DFT results

Crystal, Space group, Functional, Result
CrCmO4, I4122, hybrid DFT (HSE06), calculated least direct gap 2.29 eV; calculated band gap with spin-orbit coupling 1.91 eV
Fr2AgCl7, No. 139, hybrid DFT (HSE06), calculated least direct gap 1.79 eV; calculated band gap with spin-orbit coupling 1.72 eV; calculated least direct gap with spin-orbit coupling 1.78 eV
MgHg2Cd2Se5, No. 119, GW (G0W0@r2SCAN), calculated least direct gap 1.07 eV; quasiparticle weight at valence top 0.73; quasiparticle weight at conduction bottom 0.77; calculated band gap with spin-orbit coupling 0.98 eV; calculated least direct gap with spin-orbit coupling 0.98 eV
KBH4, No. 166, hybrid DFT (HSE06), calculated least direct gap 7.67 eV; calculated band gap with spin-orbit coupling 7.39 eV
benitoite-type KCdP3O9, -, hybrid DFT (HSE06), calculated least direct gap 6.37 eV; calculated band gap with spin-orbit coupling 6.27 eV
Na2RuO3, No. 12, hybrid DFT (HSE06), calculated least direct gap 2.21 eV
Ba4PdRe2O12, No. 12, DFT (r2SCAN), calculated least direct gap 1.45 eV; calculated band gap with spin-orbit coupling 1.38 eV
Na3B6O10Br, No. 62, hybrid DFT (HSE06), calculated least direct gap 6.15 eV; calculated band gap with spin-orbit coupling 6.08 eV
Li2V2O5F2, Cc, DFT (r2SCAN), calculated least direct gap 2.47 eV
K2PbCdO4, P2/m, hybrid DFT (HSE06), calculated least direct gap 2.28 eV; calculated band gap with spin-orbit coupling 2.16 eV; calculated least direct gap with spin-orbit coupling 2.29 eV
SnGe2Se2S, Cmc21, hybrid DFT (HSE06), calculated least direct gap 2.01 eV; calculated band gap with spin-orbit coupling 1.64 eV; calculated least direct gap with spin-orbit coupling 1.98 eV
(H3O)I·2H2O, Cc, hybrid DFT (HSE06), calculated least direct gap 4.78 eV; calculated band gap with spin-orbit coupling 4.52 eV; calculated least direct gap with spin-orbit coupling 4.52 eV
Cu2ZrTe2S, No. 12, hybrid DFT (HSE06), calculated least direct gap 1.00 eV; calculated band gap with spin-orbit coupling 0.70 eV; calculated least direct gap with spin-orbit coupling 0.94 eV
C10H6N4O4, No. 14, r2SCAN+rVV10, calculated least direct gap 2.32 eV
CuBSe2, No. 33, hybrid DFT (HSE06), calculated least direct gap 2.92 eV; calculated band gap with spin-orbit coupling 2.57 eV
NaLuMo2O8, No. 82, hybrid DFT (HSE06), calculated least direct gap 4.51 eV; calculated band gap with spin-orbit coupling 4.50 eV